DFT results

ωB97X-D3(BJ) predicts that gaseous MoCl3Br2⁺ (singlet, cation of: dibromotrichloromolybdenum) (remark: a ground state's spin is unsure) has a maximum Br-Mo-Cl angle of 137 °, a minimum bond angle θ(Cl–Mo–Cl) of 87 ° and a maximum Cl–Mo–Cl valence angle of 161 °.